First-principles data

1. TiMoC in I-4m2, (100) surface, 8.5 Å film: LDA workfunction 4.32 eV